Simulation summary

wurtzite gallium nitride (P63mc), pair made of a Fe dopant on a Ga site and a Ga vacancy, charge -3, spin 5/2, about C1 symmetry, nucleus: Ga with 4 N at 1.85 to 1.99 Å, 3.14 Å from the atom with the most spin by r2SCAN on HSE06 geometries (remark: the isotropic part lacks core polarization; in a test radical the isotropic part was over 25% off the all-electron value) => ⁶⁹Ga isotropic hyperfine coupling 22.8 MHz, axial hyperfine coupling constant b of ⁶⁹Ga (with A∥ = a + 2b) 1.66 MHz